[r²SCAN+rVV10] vacant O site near the junction of Si4O5N2 with the (001) surface of Si, 4.7 Å into the amorphous Si4O5N2 from interface 1, total charge 0, reaction: among the atoms of Si-Si + a free H atom, a step that forms Si-H (remark: one path at one site in one model; not checked against measurements): energy of the final state relative to the neutral site alone and a free H atom = -3.16 eV